Simulation summary

1. wurtzite CoO(0001) with 5.7 bridging OH per nm² (a model of native cobalt oxide), reaction [C2H3O2]* + Ru(EtCp)2 → EtCp* + [C2H3O2]Ru(EtCp)* (Ru(EtCp)2 = bis(ethylcyclopentadienyl)ruthenium) at a full inhibitor layer of acetic acid (bound by AcOH + OH* → C2H3O2* + H2O; 5.7 per nm²), 1.40 nm² cell, gas at 10 Pa: transition-state theory on rev-vdW-DF2//r²SCAN+rVV10 (remark: not checked against measurements; from a constrained structure, not a true saddle; this method nearly closes the oxide's gap; with estimated vibrations) log10 of the surface reaction rate constant relative to the adsorbed state, k in s⁻¹, T = 250 °C -29.1
2. amorphous WO3 with 4.1 OH/nm² (model of the native oxide on W), reaction Hf(NO3)4 → Hf(NO3)3* + NO3*, 1.46 nm² cell, gas at 10 Pa: transition-state theory on optB88-vdW//r²SCAN+rVV10 (remark: r2SCAN+rVV10 missed its lab check on sticking probabilities; one patch of a glass that a learned potential made; the saddle covers only part of the step; with estimated vibrations) log10 of the surface reaction rate constant relative to the adsorbed state, k in s⁻¹, T = 250 °C 7.0
3. bare Ru(0001), reaction Hf(NMe2)4 → Hf(NMe2)4* (between the inhibitors; Hf(NMe2)4 = tetrakis(dimethylamido)hafnium) at a full inhibitor layer of 1,2,4-triazole (bound by triazole → C2H3N3*; 3.8 per nm²), less one molecule per cell,, 1.57 nm² cell, gas at 10 Pa: transition-state theory on rev-vdW-DF2//r²SCAN+rVV10 (remark: not checked against measurements; from a constrained structure, not a true saddle; the inhibitors move aside, over an unknown barrier; the top may be a constrained point on the way into the layer; with estimated vibrations) log10 of the surface reaction rate constant relative to the adsorbed state, k in s⁻¹, T = 250 °C 9.0
4. OH-terminated amorphous SiO2 (4.1 OH nm⁻²), reaction [C5H9O2]* + Hf(NMe2)4 → NMe2* + [C5H9O2]Hf(NMe2)3 (Hf(NMe2)4 = tetrakis(dimethylamido)hafnium) at a full inhibitor layer of pivalic acid (bound by tBuCOOH + OH* → C5H9O2* + H2O; 2.8 per nm²), less one molecule per cell,, 1.45 nm² cell, gas at 10 Pa: transition-state theory on HSE06-D3(BJ)//r²SCAN+rVV10 (remark: not checked against measurements; an unconfirmed saddle; one patch of a glass that a learned potential made; the slab has a lower form; with estimated vibrations) log10 of the surface reaction rate constant relative to the adsorbed state, k in s⁻¹, T = 250 °C -4.3
5. a-Si2N2O (NH2: 1.7 nm⁻², OH: 3.4 nm⁻², NH: 3.4 nm⁻²), reaction OH* + aniline → NHPh* + H2O, 1.18 nm² cell, gas at 10 Pa: transition-state theory on ωB97M-V//r²SCAN+rVV10 (remark: r2SCAN+rVV10 missed its lab check on sticking probabilities; its edge-sharing tetrahedra may be unusually reactive; one patch of a glass that a learned potential made; the slab has a lower form; with estimated vibrations) log10 of the surface reaction rate constant relative to the adsorbed state, k in s⁻¹, T = 250 °C -4.3
6. OH-terminated amorphous TiO2 (4.1 OH nm⁻²), reaction O-H* + Ru(PhEt)(Et-chd) → O-Ru(Et-chd)(PhEt·H)* (Ru(PhEt)(Et-chd) = (1-ethyl-1,4-cyclohexadiene)(ethylbenzene)ruthenium), 1.46 nm² cell, gas at 10 Pa: transition-state theory on HSE06-D3(BJ)//r²SCAN+rVV10 (remark: r2SCAN+rVV10 missed its lab check on sticking probabilities; a higher saddle may lie on the way; a lower path may exist; crowded by its periodic images; one patch of a glass that a learned potential made; the saddle covers only part of the step; with estimated vibrations) log10 of the surface reaction rate constant relative to the adsorbed state, k in s⁻¹, T = 250 °C -1.6
7. a-Si3N4 with 4.3 NH2/nm² and 4.3 NH/nm², reaction [C2H3O2]* + RuCpEt(CO)2 → [C2H3O2]Ru(C5H5)Et(CO)* + CO (RuCpEt(CO)2 = dicarbonyl(cyclopentadienyl)(ethyl)ruthenium) at a full inhibitor layer of acetic acid (bound by AcOH + NH2* → C2H3O2* + NH3; 4.3 per nm²), less one molecule per cell,, 1.16 nm² cell, gas at 10 Pa: transition-state theory on rev-vdW-DF2//r²SCAN+rVV10 (remark: not checked against measurements; an unconfirmed saddle; its edge-sharing tetrahedra may be unusually reactive; one patch of a glass that a learned potential made; the slab has a lower form; with estimated vibrations) log10 of the surface reaction rate constant relative to the adsorbed state, k in s⁻¹, T = 250 °C -12.9
8. pristine W(110), reaction MoCp2H2 → C10H11Mo* + H* (by C-H scission; MoCp2H2 = bis(cyclopentadienyl)dihydridomolybdenum) at a full inhibitor layer of butanethiol (bound by BuSH → C4H9* + S* + ½ H2; 2.7 per nm²), 1.48 nm² cell, gas at 10 Pa: transition-state theory on rev-vdW-DF2//r²SCAN+rVV10 (remark: not checked against measurements; from a constrained structure, not a true saddle; the inhibitors move aside, over an unknown barrier; the top may be a constrained point on the way into the layer; with estimated vibrations) log10 of the surface reaction rate constant relative to the adsorbed state, k in s⁻¹, T = 250 °C 1.5
9. amorphous HfO2 with 6.7 OH per nm², reaction O-[C3H9Si]* + Hf(NMe2)4 → O-Hf(NMe2)3* + [C3H9Si]NMe2 (Hf(NMe2)4 = tetrakis(dimethylamido)hafnium) at a full inhibitor layer of chlorotrimethylsilane (bound by SiMe3Cl + H* → SiC3H9* + HCl; 2.5 per nm²), less one molecule per cell,, 1.19 nm² cell, gas at 10 Pa: transition-state theory on HSE06-D3(BJ)//r²SCAN+rVV10 (remark: not checked against measurements; from a constrained structure, not a true saddle; one patch of a glass that a learned potential made; other bonds change too; with estimated vibrations) log10 of the surface reaction rate constant relative to the adsorbed state, k in s⁻¹, T = 250 °C -3.9
10. pristine Mo(110), reaction MoCl5 → MoCl5* (between the inhibitors) at a full inhibitor layer of butylamine (bound by BuNH2 → C4H10N* + ½ H2; 5.9 per nm²), 1.54 nm² cell, gas at 10 Pa: transition-state theory on rev-vdW-DF2//r²SCAN+rVV10 (remark: not checked against measurements; each molecule is taken to wait as the bound ion; from a constrained structure, not a true saddle; the adsorbed precursor is ionized, so this holds only at about one per cell; the inhibitors move aside, over an unknown barrier; the top may be a constrained point on the way into the layer; with estimated vibrations) log10 of the surface reaction rate constant relative to the adsorbed state, k in s⁻¹, T = 400 °C -6.1
11. bare TiN(100), reaction SiPh(OMe)3 → C9H13O3Si* + H* (by C-H scission, with the H going to the surface's N; SiPh(OMe)3 = trimethoxy(phenyl)silane), 1.16 nm² cell, gas at 10 Pa: transition-state theory on optB88-vdW//r²SCAN+rVV10 (remark: r2SCAN+rVV10 missed its lab check on sticking probabilities; crowded by its periodic images; with estimated vibrations) log10 of the surface reaction rate constant relative to the adsorbed state, k in s⁻¹, T = 250 °C 0.9
12. pristine Cu(111), reaction [C6H4N3]* + Ru(tmm)(CO)3 → [C6H4N3]Ru(tmm)(CO)2* + CO (Ru(tmm)(CO)3 = tricarbonyl(trimethylenemethane)ruthenium) at a full inhibitor layer of benzotriazole (bound by benzotriazole → C6H4N3* + ½ H2; 4.7 per nm²), 1.48 nm² cell, gas at 10 Pa: transition-state theory on rev-vdW-DF2//r²SCAN+rVV10 (remark: not checked against measurements; from a constrained structure, not a true saddle; with estimated vibrations) log10 of the surface reaction rate constant relative to the adsorbed state, k in s⁻¹, T = 250 °C -27.6
13. OH-terminated amorphous Ta2O5 (4.7 OH nm⁻²), reaction O-H* + MoCl5 → O-MoCl4* + HCl at a full inhibitor layer of acetylacetone (enol) (bound by Hacac + OH* → C5H7O2* + H2O; 3.1 per nm²), 1.27 nm² cell, gas at 10 Pa: transition-state theory on HSE06-D3(BJ)//r²SCAN+rVV10 (remark: not checked against measurements; one patch of a glass that a learned potential made; the slab has a lower form; with estimated vibrations) log10 of the surface reaction rate constant relative to the adsorbed state, k in s⁻¹, T = 400 °C 4.2
14. OH-terminated amorphous Al2O3 (7.2 OH nm⁻²), reaction O-[C4H12NSi]* + HfCl4 → O-HfCl3* + [C4H12NSi]Cl at a full inhibitor layer of bis(dimethylamino)dimethylsilane (bound by SiMe2(NMe2)2 + H* → SiC4H12N* + C2H7N; 1.8 per nm²), less one molecule per cell,, 1.11 nm² cell, gas at 10 Pa: transition-state theory on ωB97M-V//r²SCAN+rVV10 (remark: not checked against measurements; an unconfirmed saddle; one patch of a glass that a learned potential made; the slab has a lower form; with estimated vibrations) log10 of the surface reaction rate constant relative to the adsorbed state, k in s⁻¹, T = 250 °C -13.6
15. a-MoO3 with 4.1 OH/nm² (Mo native oxide model), reaction HfCp(NMe2)3 → Hf(C5H5)(NMe2)2* + NMe2* (HfCp(NMe2)3 = (cyclopentadienyl)tris(dimethylamido)hafnium), 1.46 nm² cell, gas at 10 Pa: transition-state theory on rev-vdW-DF2//r²SCAN+rVV10 (remark: this method missed its lab check on sticking probabilities; a lower path may exist; an electron probably moves on adsorption; one patch of a glass that a learned potential made; the path was followed in a higher electronic state; with estimated vibrations) log10 of the surface reaction rate constant relative to the adsorbed state, k in s⁻¹, T = 250 °C 7.2
16. hydroxylated monoclinic ZrO2(-111), with 4.5 bridging OH per nm², carrying the product of O-H* + MoO2Cl2 → O-MoO2Cl* + HCl, reaction MoO2Cl* + H2 → MoHOCl(OH)*, 1.33 nm² cell, gas at 10 Pa: transition-state theory on rev-vdW-DF2//r²SCAN+rVV10 (remark: not checked against measurements; the precursor's own reaction is doubtful; with estimated vibrations) log10 of the surface reaction rate constant relative to the adsorbed state, k in s⁻¹, T = 250 °C -4.5